At the DFT-PBEsol level, orthorhombic ordered Ta0.75Nb0.25W (space group Cmmm) shows a ΔEf of -0.1 eV atom⁻¹.